Calculated properties

gaseous SnCl2Br (name: bromodichlorotin) was studied in CCSD(T)//ωB97X-D3(BJ) (remark: not checked against measurements), where its vertical ionization energy equals 9.37 eV, its adiabatic ionization energy equals 8.49 eV, its vertical electron affinity equals 3.37 eV, its adiabatic electron affinity equals 4.11 eV and its anion vertical detachment energy equals 4.56 eV. gaseous MoCl5(SMe2) (name: pentachloro(dimethyl sulfide)molybdenum) was studied in PBE0-D3(BJ)//ωB97X-D3(BJ) (remark: not checked against measurements), where its vertical ionization energy equals 8.60 eV, its vertical electron affinity equals 3.51 eV, its adiabatic electron affinity equals 3.79 eV and its anion vertical detachment energy equals 3.94 eV. gaseous Ru(OH)4 (name: tetrahydroxoruthenium) was studied in B2GP-PLYP-D3(BJ)//ωB97X-D3(BJ) (remark: not checked against measurements), where its vertical ionization energy equals 8.90 eV, its adiabatic ionization energy equals 8.45 eV, its adiabatic electron affinity equals 2.49 eV and its anion vertical detachment energy equals 3.01 eV. Within PBE0-D3(BJ)//ωB97X-D3(BJ), gaseous MoCl3(NCMe)2 (name: bis(acetonitrile)trichloromolybdenum) (remark: not checked against measurements) is found to have a vertical ionization energy of 6.54 eV, an adiabatic ionization energy of 5.96 eV, a vertical electron affinity of 0.79 eV, an adiabatic electron affinity (the anion is in loosely held pieces) of 1.70 eV and an anion vertical detachment energy (the anion is in loosely held pieces) of 3.03 eV. gaseous BO(OH) (name: hydroxooxoboron) was studied in ωB97M-V//ωB97X-D3(BJ) (remark: not checked against measurements), where its vertical ionization energy equals 12.32 eV and its adiabatic ionization energy equals 11.84 eV. Within CCSD(T)//ωB97X-D3(BJ), gaseous RuO2H2 (name: dihydridodioxoruthenium) (remark: not checked against measurements) is found to have a vertical ionization energy of 10.99 eV, an adiabatic ionization energy (the cation is rearranged) of 10.13 eV, a vertical electron affinity of 1.28 eV, an adiabatic electron affinity of 1.90 eV and an anion vertical detachment energy of 2.03 eV. gaseous TaO(NH2)3 (name: triamidooxotantalum) was studied in CCSD(T)//ωB97X-D3(BJ) (remark: not checked against measurements), where its vertical ionization energy equals 9.10 eV and its adiabatic ionization energy equals 8.98 eV. Within ωB97M-V//ωB97X-D3(BJ), gaseous Ti(NMe2)2(OH)2 (name: bis(dimethylamido)dihydroxotitanium) (remark: not checked against measurements) is found to have a vertical ionization energy of 7.96 eV, an adiabatic ionization energy of 7.02 eV, an adiabatic electron affinity of 0.48 eV and an anion vertical detachment energy of 1.08 eV. Within PBE0-D3(BJ)//ωB97X-D3(BJ), gaseous WI6 (name: tungsten hexaiodide) (remark: not checked against measurements; the neutral has a lower form) is found to have a vertical ionization energy of 8.26 eV, an adiabatic ionization energy (the cation is rearranged) of 7.36 eV and an adiabatic electron affinity of 4.14 eV. gaseous PS (name: phosphorus monosulfide) was studied in CCSD(T)//ωB97X-D3(BJ) (remark: not checked against measurements), where its vertical ionization energy equals 7.90 eV, its adiabatic ionization energy equals 7.89 eV, its vertical electron affinity equals 1.30 eV, its adiabatic electron affinity equals 1.51 eV and its anion vertical detachment energy equals 1.57 eV. Within PBE0-D3(BJ)//ωB97X-D3(BJ), gaseous MoCl5(SH) (name: pentachloro(sulfanyl)molybdenum) (remark: not checked against measurements) is found to have a vertical ionization energy of 10.02 eV, an adiabatic ionization energy (the cation is rearranged) of 7.77 eV, a vertical electron affinity of 4.09 eV, an adiabatic electron affinity of 4.53 eV and an anion vertical detachment energy of 4.69 eV. Within CCSD(T)//ωB97X-D3(BJ), gaseous YCl3(NH3) (name: amminetrichloroyttrium) (remark: not checked against measurements) is found to have a vertical ionization energy of 11.11 eV, an adiabatic ionization energy of 10.16 eV, a vertical electron affinity of 0.37 eV, an adiabatic electron affinity of 0.62 eV and an anion vertical detachment energy of 1.27 eV. gaseous Sr(OH)2 (name: dihydroxostrontium) was studied in r2SCAN-D4//ωB97X-D3(BJ) (remark: not checked against measurements), where its vertical ionization energy equals 8.48 eV, its adiabatic ionization energy equals 8.01 eV, its vertical electron affinity equals 0.33 eV, its adiabatic electron affinity equals 0.45 eV and its anion vertical detachment energy equals 0.52 eV. Within CCSD(T)//ωB97X-D3(BJ), gaseous NH2I (name: iodoamine) is found to have a vertical ionization energy of 9.29 eV. gaseous SF4Cl (name: chlorotetrafluorosulfur) was studied in CCSD(T)//ωB97X-D3(BJ) (remark: not checked against measurements), where its vertical ionization energy equals 10.83 eV, its vertical electron affinity equals 3.07 eV and its anion vertical detachment energy equals 4.91 eV. Within ωB97M-V//ωB97X-D3(BJ), gaseous TiHCl (name: chlorohydridotitanium) (remark: not checked against measurements) is found to have a vertical ionization energy of 8.10 eV and an adiabatic ionization energy of 7.81 eV. Within B2GP-PLYP-D3(BJ)//ωB97X-D3(BJ), gaseous WF5(OSiMe3) (name: pentafluoro(trimethylsiloxo)tungsten) (remark: not checked against measurements) is found to have a vertical ionization energy of 11.31 eV, an adiabatic ionization energy of 10.00 eV, a vertical electron affinity of 1.72 eV, an adiabatic electron affinity of 2.38 eV and an anion vertical detachment energy of 3.02 eV. gaseous AlH(NEtMe) (name: (ethylmethylamido)hydridoaluminium) was studied in B2GP-PLYP-D3(BJ)//ωB97X-D3(BJ) (remark: not checked against measurements), where its vertical ionization energy equals 7.30 eV, its adiabatic ionization energy equals 6.22 eV, its vertical electron affinity equals 0.48 eV, its adiabatic electron affinity equals 0.97 eV and its anion vertical detachment energy equals 1.24 eV. Within PBE0-D3(BJ)//ωB97X-D3(BJ), gaseous InCl3(AsH3) (name: (arsine)trichloroindium) (remark: not checked against measurements) is found to have a vertical ionization energy of 10.43 eV, a vertical electron affinity of 0.67 eV, an adiabatic electron affinity (the anion is in loosely held pieces) of 1.97 eV and an anion vertical detachment energy (the anion is in loosely held pieces) of 3.45 eV. Within PBE0-D3(BJ)//ωB97X-D3(BJ), gaseous W(NH2)2 (name: diamidotungsten) (remark: not checked against measurements; a ground state's spin is unsure) is found to have a vertical ionization energy of 7.42 eV, an adiabatic ionization energy of 6.47 eV, a vertical electron affinity of 0.48 eV and an adiabatic electron affinity of 0.54 eV. gaseous ZnEt(iPr) (name: ethyl(isopropyl)zinc) was studied in ωB97M-V//ωB97X-D3(BJ), where its vertical ionization energy equals 8.40 eV. Within PBE0-D3(BJ)//ωB97X-D3(BJ), gaseous MgCl(NHtBu) (name: (tert-butylamido)chloromagnesium) (remark: not checked against measurements) is found to have a vertical ionization energy of 7.95 eV, an adiabatic ionization energy of 7.69 eV, an adiabatic electron affinity of 0.74 eV and an anion vertical detachment energy of 1.45 eV. gaseous SiF3(StBu) (name: (tert-butanethiolato)trifluorosilane) was studied in ωB97M-V//ωB97X-D3(BJ) (remark: not checked against measurements), where its vertical ionization energy equals 9.82 eV, its adiabatic ionization energy equals 9.40 eV, its adiabatic electron affinity (the anion is in loosely held pieces) equals 0.92 eV and its anion vertical detachment energy (the anion is in loosely held pieces) equals 3.52 eV. Within CCSD(T)//ωB97X-D3(BJ), gaseous NiH2 (name: nickel dihydride) (remark: not checked against measurements; a ground state's spin is unsure) is found to have a vertical ionization energy of 9.74 eV, an adiabatic ionization energy (the cation is rearranged) of 7.19 eV, a vertical electron affinity of 1.46 eV and an adiabatic electron affinity of 1.87 eV. gaseous HfBr4 (name: hafnium tetrabromide) was studied in CCSD(T)//ωB97X-D3(BJ) (remark: not checked against measurements), where its vertical ionization energy equals 10.89 eV, its adiabatic ionization energy equals 10.54 eV, its vertical electron affinity equals 0.75 eV, its adiabatic electron affinity equals 1.30 eV and its anion vertical detachment energy equals 2.12 eV. gaseous InCl2(NH2) (name: amidodichloroindium) was studied in PBE0-D3(BJ)//ωB97X-D3(BJ) (remark: not checked against measurements), where its vertical ionization energy equals 10.03 eV, its adiabatic ionization energy equals 9.26 eV, its vertical electron affinity equals 0.61 eV, its adiabatic electron affinity equals 1.77 eV and its anion vertical detachment energy equals 2.97 eV. Within B2GP-PLYP-D3(BJ)//ωB97X-D3(BJ), gaseous Ir(Me-amd)(CO)2 (name: dicarbonyl(N,N'-dimethylacetamidinato)iridium) (remark: not checked against measurements) is found to have a vertical ionization energy of 7.75 eV, an adiabatic ionization energy of 7.51 eV, an adiabatic electron affinity of 0.14 eV and an anion vertical detachment energy of 0.90 eV. gaseous SiCl2(py) (name: dichloro(pyridine)silicon) was studied in r2SCAN-D4//ωB97X-D3(BJ) (remark: not checked against measurements), where its vertical ionization energy equals 7.77 eV, its adiabatic ionization energy equals 6.90 eV, its vertical electron affinity equals 0.84 eV, its adiabatic electron affinity equals 1.36 eV and its anion vertical detachment energy equals 1.66 eV. gaseous 4-MeOC6H4NH2 (name: 4-methoxyaniline) was studied in r2SCAN-D4//ωB97X-D3(BJ) (remark: this method's mean absolute error is over its lab check's limit), where its vertical ionization energy equals 7.15 eV. Within CCSD(T)//ωB97X-D3(BJ), gaseous SnH3(NMe2) (name: (dimethylamido)trihydridotin) (remark: not checked against measurements) is found to have a vertical ionization energy of 8.18 eV and an adiabatic ionization energy of 7.56 eV. Within r2SCAN-D4//ωB97X-D3(BJ), gaseous Ni(MeCp)F (name: fluoro(methylcyclopentadienyl)nickel) (remark: not checked against measurements) is found to have a vertical ionization energy of 8.22 eV and an adiabatic ionization energy of 7.94 eV. Within PBE0-D3(BJ)//ωB97X-D3(BJ), gaseous GeMe (name: methylgermanium) (remark: not checked against measurements) is found to have a vertical ionization energy of 7.08 eV, an adiabatic ionization energy of 7.02 eV, a vertical electron affinity of 0.79 eV, an adiabatic electron affinity of 0.85 eV and an anion vertical detachment energy of 0.90 eV.